First-principles data

- Br4 Cs1 O1 W1 [C2, no. 5]: r2SCAN+U+rVV10 shortest W–O distance 1.75 Å, shortest W–Br distance 2.51 Å, shortest Cs–Br distance 3.53 Å
- Ca2 Sr1 Y1 [P4/mmm, no. 123]: r2SCAN shortest Ca–Y distance 3.72 Å, shortest Sr–Sr distance 3.97 Å
- Ge4 Pt3 Rh1 Y2 [P4̄m2, no. 115]: r2SCAN shortest Pt–Ge distance 2.43 Å, shortest Rh–Ge distance 2.50 Å, shortest Y–Ge distance 3.15 Å
- Ta3 V2 W4 [P3̄m1, no. 164]: r2SCAN shortest V–W distance 2.67 Å, shortest Ta–W distance 2.70 Å
- V4Cr2Ga3C3 [C2/c]: r2SCAN shortest V–C distance 2.00 Å, shortest Cr–C distance 2.01 Å, shortest Cr–Ga distance 2.64 Å
- Co2 Cr6 Cu1 Se12 [C2/m, no. 12]: r2SCAN shortest Cr–Se distance 2.49 Å, shortest Co–Se distance 2.51 Å, shortest Cu–Se distance 2.56 Å
- Ag3ReBr7 [Cm]: r2SCAN+rVV10 shortest Re–Br distance 2.44 Å, shortest Ag–Br distance 2.60 Å
- CsCuH2 [R-3m]: r2SCAN shortest Cu–H distance 1.69 Å, shortest Cs–H distance 2.88 Å
- CoSc2RhTe2 [Pm]: r2SCAN shortest Co–Sc distance 2.59 Å, shortest Co–Te distance 2.60 Å, shortest Sc–Rh distance 2.66 Å, shortest Rh–Te distance 2.69 Å
- Al4 Ga4 Mn4 Y1 [I4/mmm, no. 139]: r2SCAN shortest Mn–Al distance 2.56 Å, shortest Mn–Ga distance 2.67 Å, shortest Y–Ga distance 2.96 Å
- Ca1 Ru4 Y1 [F4̄3m, no. 216]: r2SCAN shortest Ru–Ru distance 2.66 Å, shortest Ca–Ru distance 3.13 Å, shortest Y–Ru distance 3.13 Å
- TlThF5 [P21/c]: r2SCAN shortest Th–F distance 2.23 Å, shortest Tl–F distance 2.73 Å
- RaSrAs6 [Cm]: r2SCAN+rVV10 shortest As–As distance 2.43 Å, shortest Sr–As distance 3.18 Å, shortest Ra–As distance 3.29 Å
- Ca1 Se8 Ta4 [R3̄m, no. 166]: r2SCAN shortest Ta–Se distance 2.59 Å, shortest Ca–Se distance 2.87 Å
- Co1 La2 Zr1 [Pnma, no. 62]: r2SCAN shortest Zr–Co distance 2.44 Å, shortest La–Co distance 2.89 Å
- Ir3 Nb4 Rh1 [Pmmm, no. 47]: r2SCAN shortest Nb–Ir distance 2.79 Å, shortest Nb–Rh distance 2.80 Å